DFT results

DD-PBE0 on HSE06 geometries gives a B–B defect pair (B_C–B_C) in diamond (C) (charge -1, spin 1/2, about D3d symmetry, nucleus: C with 4 C at 1.54 Å, 4.95 Å from the atom with the most spin, mean of 6 alike) an isotropic ¹³C hyperfine coupling a of 1.72 MHz, an axial ¹³C hyperfine coupling b (A∥ = a + 2b) of 0.55 MHz and a net spin on the atom (in its Voronoi cell) of 0.003 electrons.
r2SCAN on HSE06 geometries gives Si on C's site next to interstitial C in 4H-SiC (space group P63mc) (4H polytype, charge +1, spin 1/2, on the quasi-cubic site of C, about Cs symmetry, nucleus: C with 1 C at 1.43 Å and 3 Si at 1.80 to 1.91 Å, part of the defect and with the most spin) (remark: this charge is never the stable one; in a test radical the isotropic part was over 25% off the all-electron value) an isotropic ¹³C hyperfine coupling a of 114 MHz and an axial ¹³C hyperfine coupling b (A∥ = a + 2b) of 58.2 MHz.